First-principles data

- Ba<sub>2</sub>Sr<sub>3</sub>As<sub>4</sub> (P2<sub>1</sub>/c), N<sub>As</sub>, Wyckoff 4e, fractional coordinates (0.4, 0.53, 0.68), defect formation energy minimized over allowed chemical potentials: r2SCAN+rVV10 with HSE06 band edges (remark: further charges may be stable) defect formation energy ΔH<sub>D</sub>,q (q = +4, E<sub>F</sub> = E<sub>V</sub>) 2.46 eV, defect formation energy ΔH<sub>D</sub>,q (q = +2, E<sub>F</sub> = E<sub>V</sub>) 1.66 eV, defect formation energy ΔH<sub>D</sub>,q (q = 0, E<sub>F</sub> = E<sub>V</sub>) 1.68 eV